First-principles data

hybrid DFT (HSE06) gives KCl₃ (Pnma) a net moment of 0.00 μB per atom.

r2SCAN+rVV10 with independent particles and G0W0's gap gives MgTiCl₆ (R3) an electronic permittivity by independent particles of 3.59, a Abbe number of 21.2, a spread of the onset of absorption between polarisations of 0.09 eV and an absorption coefficient at 230 nm of 59.81 per μm.

DFT (PBEsol) gives Zn₃Ga (P6₃/mmc) a density of 7.29 g/cm³ and a states at Fermi level of 0.30 per eV per atom.

r2SCAN+D4 gives CuHgSCl (P2/m) a theoretical band gap of 0.75 eV. In experiments on CuHgSCl (orthorhombic), the band gap is 1.52 eV (298 K).

r2SCAN+rVV10 predicts that NaAgBr2 (P4/mmm) has a volume of 24.4 Å³ per atom.

r2SCAN+rVV10 predicts that defect chalcopyrite ZnGa2Se4 (I-4) has an energy of formation of -0.76 eV per atom.

r2SCAN+rVV10 gives KMgBr2Cl (Cmcm) a volume of 26.1 Å³ per atom.

r2SCAN, of the electrons alone, at long wavelengths gives Nd₄Ti₄O₉Se₅ (P4/mmm) a refractive index of 2.724 and a birefringence of 0.302.

DFT (r2SCAN) predicts that CsAu(IO₃)₄ (C2) has an electronic permittivity by r2SCAN of 3.77.

DFT (r2SCAN) predicts that FeP₃ (Im3̄) has a volume of 14.7 Å³ per atom.

DFT (r2SCAN) gives YPt₂B₂C (I4/mmm) a volume of 12.8 Å³ per atom.

hybrid DFT (HSE06) predicts that KCd₃Cl₇·4H₂O (P2₁/m) has a theoretical band gap of 4.98 eV.

r2SCAN+rVV10 predicts that PrBr (P6₃/mmc) (remark: 4f moments left out) has a net moment of 0.00 μB per atom.

DFT (r2SCAN) predicts that Mg₂Cu₃Si (P6₃/mmc) has a share of sunlight that a flat surface absorbs of 38 %, a plasmonic quality −ε1/ε2 at 532 nm of 0.27, a reflectance at 532 nm of 64 %, a transmittance of daylight through a film 10 nm thick of 15 %, a contrast of the reflectance between polarisations at 532 nm of 2 points and a ratio of the second-greatest to the greatest of the three principal plasma energies of 0.68.

r2SCAN, of the electrons alone, at long wavelengths predicts that NaAuTe (Pnma) has a birefringence of 0.604 and a refractive index of 2.646.

DFT (r2SCAN) gives Hf4CN3 (R-3m) a density of 13.47 g/cm³, an energy above competing phases of 21 meV/atom, a cohesive energy of 7.65 eV/atom and a states at Fermi level of 0.26 per eV per atom.

hybrid DFT (HSE06) gives SrInGaO₄ (I4̄) a net moment of 0.00 μB per atom.

Boltzmann equation in PET-MAD (on a structure that the potential relaxed and DFT didn't) gives delafossite CuRhO₂ (R3̄m) (temperature: 300) a mean lattice thermal conductivity at 300 K by the Boltzmann equation in a learned potential of 47.70 W/(m K), a lattice thermal conductivity in its best direction at 300 K by the Boltzmann equation in a learned potential of 48.80 W/(m K), a lattice thermal conductivity in its worst direction at 300 K by the Boltzmann equation in a learned potential of 45.5 W/(m K), a ratio of the best direction's lattice thermal conductivity to the worst's at 300 K by the Boltzmann equation in a learned potential of 1.07, a mean lattice thermal conductivity with one isotope of each element at 300 K by the Boltzmann equation in a learned potential of 48.80 W/(m K) and a mean width of the phonons, as a share of their frequency, at 300 K by the Boltzmann equation in a learned potential of 4.0 %.

hybrid DFT (HSE06) predicts that ZrBrCl₄ (P1̄) has a theoretical least direct gap of 3.14 eV.

DFT (r2SCAN) predicts that OsPdP₆ (C2/m) has an energy of formation of -0.45 eV per atom.

hybrid DFT (HSE06) predicts that CaCl2 (I-42d) has a theoretical band gap of 6.37 eV. In experiments on CaCl2 (Pnnm), the band gap is 10.5 eV (single crystal, XPS and quantum yield).

DFT (r2SCAN) gives SrPtPb (Pnma) a logarithmic mean energy of the phonons that couple in r2SCAN of 7.1 meV, a London penetration depth without defects in r2SCAN of 77 nm, a coherence length without defects in r2SCAN of 4240 nm and a product of λ and the phonons' mean square energy of 30 meV².

DFT (r2SCAN) gives Zr₅BeSn₃ (P6₃/mcm) a theoretical band gap of 0.00 eV.

DFT (r2SCAN) predicts that ordered TiGe₀.₅Si₁.₅ (Amm2) has an energy of formation of -0.49 eV per atom.

hybrid DFT (HSE06) predicts that Na₃TcO₂N₂ (Fmm2) has a theoretical band gap of 3.48 eV.

r2SCAN+rVV10 gives KAg₄As₂ (R3̄m) a volume of 21.8 Å³ per atom.

r2SCAN+rVV10 predicts that Ba2CaBr6 (P-62m) has an energy of formation of -2.45 eV per atom.

r2SCAN+rVV10 predicts that HgPd2Se3 (R-3m) has a theoretical band gap of 0.00 eV.

r2SCAN, of the electrons alone, at long wavelengths gives CsLiHf₂S₅ (C2/m) a birefringence of 0.481 and a refractive index of 2.338.

r2SCAN, for the best-conducting or the mean polarisation predicts that BaBePb3 (Pm-3m) has an energy of the lowest plasmon for the best-conducting or the mean polarisation of 10.05 eV.

hybrid DFT (HSE06) predicts that CsZnInCl₄ (Pnma) has a theoretical least direct gap of 4.54 eV.

r2SCAN+rVV10 gives BaCdAsF (P4/nmm) (temperature: 300) a share of the heat-carrying phonons' scattering that is by four-phonon collisions at 300 K by the Boltzmann equation in r2SCAN of 7 % and a free path beyond which half of the heat is carried at 300 K by the Boltzmann equation in r2SCAN of 35.3 nm.